| Formula | Symmetry | Case | Functional | Remark | Result |
|---|---|---|---|---|---|
| cubic antiperovskite SnBa3N | - | neutral V_N defect, simulation box of 40 atoms | r2SCAN | doubtful | DOS within ~0.4 eV of EF 0.970 states/eV per atom |
| Ni5Cr | #123 | - | SevenNet-l3i5 (machine-learned potential) | - | cell volume per atom 10.9 Å^3/atom |
| SnSi6C4Ge3 | #1 | In_Si defect (site 1 of 6), 1/18 substitution | PBEsol | - | DOS within ~0.4 eV of EF 0.138 states/eV per atom |
| InAgAuPd(100) surface | #119 | slab thickness = 10.4 Å | r2SCAN+SOC | - | calculated E_gap 0.00 eV |